Simulation summary

| Formula | Space group | Method | Remark | ΔEf [eV/atom] |
|---|---|---|---|---|
| Ti-Mo-Al compound Ti2MoAl5 | Pmmm, #47 | DFT-r2SCAN | - | -0.39 |
| CuGa3P2Se2 | P-4m2, #115 | DFT-PBEsol | - | -0.42 |
| SnVS3Se | P3m1, #156 | DFT (LDA) | - | -0.58 |
| zinc antimonide Zn2Sb | P63/mmc, #194 | mBEEF | doubtful: it includes the strain energy of another functional's geometry | 0.14 |